## Sn2ZnLu in P4/nmm, r2SCAN lattice parameters and atomic positions
DFT (r2SCAN) results
product ρλ of resistivity and mean free path (constant mean free path, along a): 12.4 ×10⁻¹⁶ Ω m²
product ρλ of resistivity and mean free path (constant mean free path, along c): 20.1 ×10⁻¹⁶ Ω m²
product ρλ of resistivity and mean free path (constant mean free path, from the conductivity's mean over directions): 14.2 ×10⁻¹⁶ Ω m²